Simulation summary

crystal; space group; theory; ΔE_f [eV/atom]
F5RbRe; C2/m; r2SCAN meta-GGA; -2.56
Cr3O8; P-3; r2SCAN meta-GGA; -1.77